According to r2SCAN+rVV10, Rh2Ga2Ge (P-3m1) (lattice parameters set to Co2Ga2Ge values) has a density of states N(E) averaged over approximately EF ± 0.2 eV of 0.320 states/eV per atom.